## HBr on (1×1)-H/Ru(0001), H at fcc sites, molecularly adsorbed at 0.99 per nm²
r2SCAN+rVV10 results
Bader net charge on the adsorbed molecule or its fragments: -0.04 e
adsorbate-induced work-function shift, Δφ: 0.37 eV

## NF3 adsorbed on bare Mo(110), coverage 0.89 per nm², intact
r2SCAN+rVV10 results
remark: at best metastable, as a reacted form is lower in r2SCAN+rVV10
Bader net charge on the adsorbed molecule or its fragments: -0.20 e
adsorbate-induced work-function shift, Δφ: -0.16 eV